## In2SbPS6 (Pmn21)
DFT (PBEsol) results
frequency of the lowest Γ-point optical mode (negative values denote imaginary frequencies): -163.5 cm⁻¹

## MgBa2H6 (#164)
DFT (PBEsol) results
average volume per atom: 13.5 Å³/atom

## AgAuZr6 (#200)
EAM (force field) results
incompressibility: 99 GPa

## MoTaSe3Te (#156)
HSE06+D3(BJ) results
density of states within about 0.2 eV of the Fermi energy: 0.373 states/eV per atom

## MgCdSSe (#156)
HISS results
average volume per atom: 25.5 Å³/atom

## Ni2RhLu3 (#123)
DFT (PBEsol) results
enthalpy of formation: -0.59 eV/atom

## WMoCs4O4S4 (#5)
DFT (PBEsol) results
static dielectric constant κ: 6.4

## In2Al3As3P2 (R3m), at 4.5 GPa
hybrid DFT (HSE06) results
calculated band gap: 2.04 eV

## Nb8In (Fmmm)
r²SCAN+D3(BJ) results
calculated band gap: 0.00 eV

## HgCu2GeSSe3 (#8)
hybrid DFT (HSE06) results
average volume per atom: 22.6 Å³/atom

## WNb5C3N3 (#156)
DFT (r2SCAN) results
intrinsic resistivity at 300 K: 32.0 μΩ·cm

## SiGa (#38)
hybrid DFT (HSE06) results
calculated band gap: 0.00 eV

## chalcopyrite BeGeN2
PET-OMat-S (machine-learned potential) results
arithmetic mean of the Voigt and Reuss shear moduli: 138.5 GPa
E_VRH: 334.4 GPa
elastic stiffness coefficient c11: 306.4 GPa
elastic stiffness coefficient c12: 130.8 GPa
elastic stiffness coefficient c13: 127.0 GPa
elastic stiffness coefficient c33: 328.6 GPa

## InTlNa2Br4 (#10), +3% axial strain along [100] at fixed cross-section
DFT (r2SCAN) results
remark: without LO-TO splitting
highest phonon wavenumber at q = 0 (without LO–TO splitting): 145 cm⁻¹

## pentacopper silicide (#189), -3% axial strain along [11-20] at fixed cross-section
hybrid DFT (HSE06) results
frequency of the lowest Γ-point optical mode (negative values denote imaginary frequencies): 102.1 cm⁻¹

## CoLaP (#109), -1.6% isotropic strain within the (001) plane
DFT (PBEsol) results
average volume per atom: 17.9 Å³/atom

## AlGa2Tl2As5 (#119)
PET-OMAD-S (machine-learned potential) results
frequency of the lowest Γ-point optical mode (negative values denote imaginary frequencies): 29.33 cm⁻¹

## Al2Sr3As4 (#12)
hybrid DFT (HSE06) results
calculated Eg^dir: 1.147 eV

## Y3NiAl4 (Im-3m)
DFT (r2SCAN) results
average volume per atom: 21.1 Å³/atom

## Cr2LaSi2C (#123), ε_[001] = -0.5%, uniaxial
rMS-RPBEl results
average volume per atom: 14.4 Å³/atom

## KClF (#139)
mBJ results
calculated band gap: 4.50 eV

## GaAlMgO4 (#74)
r²SCAN+D3(BJ)-ATM results
average volume per atom: 9.8 Å³/atom

## GaAl2InBAs5 (#8)
hybrid DFT (HSE06) results
calculated band gap: 1.27 eV

## MgLiNaS2 (#156)
PET-MAD-S 1.6 (machine-learned potential) results
frequency of the lowest Γ-point optical mode (negative values denote imaginary frequencies): 119.7 cm⁻¹
isotropic average of the lattice thermal conductivity tensor at 300 K: 3.708 W/m-K
in-plane (⊥ c) lattice thermal conductivity at 300 K: 4.494 W/m-K
lattice thermal conductivity κL along c at 300 K: 2.135 W/m-K
average lattice thermal conductivity of the isotopically pure crystal at 300 K: 3.728 W/m-K